r²SCAN gives tetragonal BiO2Sm2 in I4/mmm, tetragonal an elastic shear modulus of 34.9 GPa, a modulus of elasticity in tension of 90.3 GPa, a Poisson's ratio of 0.29, a density of 8.37 g/cm^3, a hydrostatic bulk modulus of 71.5 GPa and a universal anisotropy of 0.65.
r2SCAN+rVV10 predicts that monoclinic Cl8Sc5 in C2/m, monoclinic (remark: metallic, and in good metals electrons carry most of the heat) has a B/G of 1.54, a vl of 4.37 km/s, a transverse elastic wave velocity vt of 2.57 km/s, a mean sound velocity vm of 2.85 km/s, a Debye temperature θD of 297 K and a glass limit of κ_lat of 0.65 W/(m K).
r2SCAN+U gives rhombohedral F6Na2PuRb in R3, rhombohedral an absolute value of the spin moment μS at the Pu site (SOC included) of 4.22 Bohr magnetons and a net spin magnetisation including spin-orbit coupling of 4.86 μB per formula unit.
r²SCAN gives hexagonal CSbSc2 in P6_3/mmc, hexagonal a bare plasma frequency ωpl of 4.52 eV, an rms Fermi velocity ⟨v_F²⟩^(1/2) of 7.28 ×10⁵ m/s, an electrical resistivity times electron MFP of 20.8 ×10⁻¹⁶ Ω m², a minimum plasma frequency of 1.30 eV, a largest intraband plasma frequency of 5.46 eV and a ρλ along the most favorable axis of 14.6 ×10⁻¹⁶ Ω m².